Calculated properties

Q: What does G0W0@r2SCAN give for AgTe₃ (Im3̄m)?
A: The electron inelastic mean free path λ at 5 eV in the G0W0 approximation is 3.8 nm, the G0W0 hole lifetime at 2 eV is 4.3 fs and the G0W0 hole inelastic mean free path at 2 eV is 3.9 nm.